When the lanthanum niobium oxide LaNbO [Pmmn, no. 59] is calculated with r2SCAN, the magnetization M is 0.00 μ_B/atom.
When SiCO₄ [I4̄m2, no. 119] is calculated with r2SCAN+rVV10, the computed electronic band gap is 4.87 eV.
When the bismuth zinc titanium oxide Bi₂ZnTiO₆ [R3, no. 146] is calculated with G₀W₀@r2SCAN (with r2SCAN's spin-orbit coupling added), the computed spin-orbit-corrected G0W0 minimum direct gap is 4.07 eV and the computed direct QP gap minus fundamental QP gap (G_0W_0, SOC included) is 0.16 eV.
When the lithium zinc scandium sulfide LiZn₂ScS₄ [P3m1, no. 156] (compare: mixture) is calculated with LDA, the LDA equilibrium volume is 17.76 A^3/atom and the LDA-calculated formation enthalpy ΔH_f at 0 K is -1.336 eV atom⁻¹.
We ran r2SCAN+U on the potassium manganese oxide K₂Mn₂O₃ [P2₁/c, no. 14] and found that its heat of formation is -1.76 eV atom⁻¹.
We ran PBEsol on the Li-Fe-Pd-Al compound Li₂Fe₃Pd₃Al₈ [Pm3̄m, no. 221] and found that its computed electronic band gap is 0.00 eV.
We ran r2SCAN+rVV10 on AgAuO·H₂O [P1, no. 1] and found that its average volume per atom is 10.7 A^3/atom.
We ran r2SCAN on the strontium scandium oxide Sr₄ScO₅ [P3̄m1, no. 164] and found that its density is 4.46 g/cc, its E_hull (compound itself excluded from the hull) is 76 meV atom⁻¹, its cohesive energy (E_coh) is 5.53 eV atom⁻¹ and its total density of states (TDOS) at E_F is 0.10 per eV per atom.
When the terbium indium zirconium sulfide TbInZrS₅ [C2/m, no. 12] is calculated with r2SCAN+rVV10, the average volume per atom is 22.2 A^3/atom.
We ran HSE06 on the lutetium aluminum carbide LuAl₃C₃ [R3̄, no. 148] and found that its computed electronic band gap is 1.52 eV.
We ran r2SCAN on the sodium nickel cobalt oxide Na₂NiCoO₄ [C2/c, no. 15] and found that its density is 5.05 g/cc, its E_hull (compound itself excluded from the hull) is 36 meV atom⁻¹ and its cohesive energy (E_coh) is 4.32 eV atom⁻¹.
We ran r2SCAN+rVV10 on AlCd₂AsS₂ [R3m, no. 160] and found that its heat of formation is -0.53 eV atom⁻¹.
When La₂Ge₂VN₅ [P1̄, no. 2] is calculated with r2SCAN, the maximum magnetic moment on an individual atom is 1.20 μ_B, the magnetization is 0.00 T and the ferromagnetic stabilization energy relative to the lowest competing magnetic order is -48 meV per magnetic atom.
When the Mn-Al compound Mn₂Al₉ [Amm2, no. 38] is calculated with r2SCAN+DMFT at 600 K with a fixed double counting, paramagnetic, the energy gap from paramagnetic DMFT is 0.0 eV, the effective mass enhancement from dynamical mean-field theory is 1.38, the DMFT-calculated electronic heat capacity coefficient per f.u. is 21.0 mJ/(mol K²), the largest single-axis instantaneous local moment from dynamical mean-field theory is 2.02 μ_B and the DMFT persistent local moment is 0.73 μ_B.
We ran r2SCAN on Ba2HfNbTe6 [Cm] and found that its density is 6.22 g/cc, its E_hull (compound itself excluded from the hull) is 65 meV atom⁻¹ and its cohesive energy (E_coh) is 4.29 eV atom⁻¹.
When AlBPN [R3m, no. 160] is calculated with r2SCAN, the average volume per atom is 11.5 A^3/atom.
We ran r2SCAN+rVV10 on SiN₂O₇ [P1̄, no. 2] and found that its density is 2.17 g/cc, its E_hull (compound itself excluded from the hull) is 21 meV atom⁻¹ and its cohesive energy (E_coh) is 4.48 eV atom⁻¹.
We ran r2SCAN on a (011̄1) slab of niobium chromium arsenide NbCrAs₂ [P3̄m1, no. 164] and found that its work function φ is 4.15 eV.
We ran r2SCAN on a (113) slab of Sc-Fe-Ir-Zn compound ScFe₂Ir₄Zn [P4/mmm, no. 123] and found that its specific surface energy is 2.41 J/m2.
When a (101) slab of lutetium manganese silicide LuMnSi [Pnma, no. 62] is calculated with r2SCAN, the specific surface energy is 1.52 J/m2.
We ran PBEsol+DMFT at 600 K with a fixed double counting on the V-Pd compound VPd₂ [Immm, no. 71] (double counting: fixed, bands: pbesol, kelvin: 600) and found that its magnetic-ion share of the DMFT DOS at the gap edge where that share is smaller (0 if gapless or if a wide band sets the gap) is 0.00 %.
When the yttrium manganese telluride Y₂Mn₂Te₅ [R3̄m, no. 166] is calculated with r2SCAN+rVV10, the density is 5.24 g/cc, the E_hull (compound itself excluded from the hull) is 54 meV atom⁻¹ and the cohesive energy (E_coh) is 4.26 eV atom⁻¹.
We ran r2SCAN on Ca2La3Fe2Nb2P2N7 [I4/mmm] and found that its elastic shear modulus is 65 GPa and its E is 164 GPa.
When a (112) slab of aluminum oxide Al₂O₃ [P2/m, no. 10] is calculated with r2SCAN, the specific surface energy is 0.75 J/m2. Experiment gives Al2O3 (phase not stated) a mean surface energy of 0.9 J/m².
We ran r2SCAN+rVV10 on Hf₂NiGeTe₅ [R3m, no. 160] and found that its average volume per atom is 27.9 A^3/atom.
We ran r2SCAN on a (001) slab of TaAg₂SbO₆ [C2/m, no. 12] and found that its ionization potential is 5.81 eV.
We ran r2SCAN on TiVN2 [I41/amd] and found that its maximum magnetic moment on an individual atom is 1.46 μ_B, its magnetization is 0.00 T, its unsigned degree of spin polarisation at E_F is 0.00 % and its ferromagnetic stabilization energy relative to the lowest competing magnetic order is -176 meV per magnetic atom.
We ran r2SCAN on Ga2MoO6 [P21/c] and found that its density is 5.45 g/cc, its E_hull (compound itself excluded from the hull) is 13 meV atom⁻¹ and its cohesive energy (E_coh) is 5.22 eV atom⁻¹.
We ran r2SCAN on Fe₂CuTlSe₂S₂ [I4̄m2, no. 119] and found that its heat of formation is -0.48 eV atom⁻¹.
When the molybdenum technetium phosphide MoTcP₂ [P6₃/mmc, no. 194] is calculated with r2SCAN, the magnetization M is 0.00 μ_B/atom.
We ran PBEsol+DMFT at 600 K with a fixed double counting, paramagnetic on the Ta-Mn compound Ta₄Mn [R3̄m, no. 166] (double counting: fixed, bands: pbesol, kelvin: 600) and found that its energy gap from paramagnetic DMFT is 0.0 eV, its effective mass enhancement from dynamical mean-field theory is 1.06, its DMFT-calculated electronic heat capacity coefficient per f.u. is 12.6 mJ/(mol K²), its DMFT persistent local moment is 0.18 μ_B and its instantaneous on-site magnetic moment m_inst (DMFT) is 1.94 μ_B.
When the nickel palladium fluoride NiPd₂F₆ [P2₁/c, no. 14] is calculated with r2SCAN+U, the magnetization M is 0.00 μ_B/atom.